DFT results

Formula & Symmetry & System & Functional & Remark & Work function [eV] \\
\hline
Ti8Al & I4/mmm & (001) surface, 7.9 Å film & GGA-PBEsol & - & 4.00 \\
GaGe2Bi & I-42d & (110) surface, 8.5 Å film & HSEsol & - & 4.30 \\
TlCaSCl & R3m & two-dimensional crystal, 3-layer slab & rev-vdW-DF2 & doubtful & 7.03 \\
RhIrBaSi$_2$(100) surface & I$\bar{4}$m2 & film 6.1 angstroms in thickness & r²SCAN & - & 3.45 \\
TaPt2 & Immm & (110) surface, 11.4 Å film & BLYP & - & 4.51 \\
Cu$_2$Rh(0001) surface & P$\bar{3}$m1 & film 12.5 angstroms in thickness & HSE12s & doubtful & 4.72 \\
CuBaSi(100) surface & P4/nmm & film 8.3 angstroms in thickness & GGA-PBEsol & - & 2.91 \\
NiCo$_2$Hf$_3$Si$_3$(11$\bar{2}$0) surface & P3m1 & film 3.9 angstroms in thickness & HSE & - & 3.41 \\
Ag$_7$Au$_2$(10$\bar{1}$0) surface & P$\bar{6}$2m & film 13.7 angstroms in thickness & r²SCAN & - & 4.48 \\
Hf3Ti2Se8Te2 & - & Cl substituting for Se (site 1 of 8) in a sheet, 1 in 16 & LDA & - & 5.28 \\
USbSe(100) surface & P4/nmm & film 4.1 angstroms in thickness & GGA-PBEsol & - & 4.34 \\
Ir$_2$LaMg$_4$(100) surface & P4$_2$/mnm & film 4.2 angstroms in thickness & HSE & - & 3.49 \\